Computed values

Co$_3$PdNi$_4$ (Pmm2, No. 25), Mn substitutional on Co (next to 6 Co, 2 Ni and 4 Pd), sublattice concentration 1/12 / MACE-MPA-0 (machine-learned potential) / ΔE$_{sub}$: -0.09 eV
Li$_4$Ca$_2$MgSi$_2$N$_6$ (C2/m, No. 12), In substitutional on Si, sublattice concentration 1/4 / SCAN (remark: doubtful: it includes the strain energy of another functional's geometry) / ΔE$_{sub}$: 6.35 eV
Sc$_2$PdCuAl$_4$ (Amm2, No. 38), Nb substitutional on Sc (next to 10 Al and 3 Cu), sublattice concentration 1/8 / r2SCAN meta-GGA / ΔE$_{sub}$: 1.27 eV
SiSn (I$\bar{4}$, No. 82), As substitutional on Si (next to 4 Si), sublattice concentration 1/15 / HSE06 hybrid DFT (remark: doubtful: it includes the strain energy of another functional's geometry) / ΔE$_{sub}$: 0.89 eV